First-principles data

Task: estimate the SevenNet-l3i5 (machine-learned potential) result for Pb2TiSnO6 in Pmm2.
Answer: volume 13.8 Å³/atom

Task: estimate the DFT-PBE result for V3InO6 in R3.
Answer: volume 23.2 Å³/atom

Task: estimate the DFT-PBEsol result for Y2InN3 in I4/mmm.
Answer: hole mass (harmonic mean over directions) 0.367 m_e, shear modulus (Hill average) 110.4 GPa, Young's modulus (Hill average) 271.7 GPa, elastic constant C11 318.6 GPa and elastic constant C12 76.05 GPa

Task: estimate the DFT-r2SCAN result for Y2ScIn3N6 in C2 (+1.6% uniaxial strain parallel to [001]).
Answer: electron effective mass 0.19 m_e

Q: What does GFN1-xTB (tight binding) give for beta1-trinickel silicide ((111) biaxial strain, ε_∥ = +3.6%, ε_⊥ = 0) (remark: without LO-TO splitting)?
A: The highest zone-center phonon is 139 cm-1.

Task: estimate the DFT (LDA) result for MgZnO2 in R3m ((0001) biaxial strain, ε_∥ = +2.4%, ε_⊥ = 0) (remark: doubtful).
Answer: hole mass (harmonic mean over directions) 0.709 m_e

Task: estimate the DFT-PBEsol result for Hf2ZrSi3N8 in P1 (+2% (010) biaxial strain).
Answer: calculated smallest direct gap 2.574 eV

Q: What does DFT (LDA) give for niobium(IV) bromide in C2/m (+4.5% (100) biaxial strain)?
A: The calculated smallest direct gap is 0.688 eV.

Q: What does r2SCAN0 give for AlGaAs2 in Pmn21?
A: The calculated band gap is 2.74 eV.

Task: estimate the DFT-PBE result for In4Al2P3Sb3 in P3m1.
Answer: formation energy -0.19 eV/atom

Q: What does DFT-PBE give for GdCo4B4 in P42/nmc (+1.2% uniaxial strain along [110])?
A: The volume is 9.9 Å³/atom.

Task: estimate the DFT-PBEsol result for K2TaNbO6 in P4/mmm.
Answer: volume 12.7 Å³/atom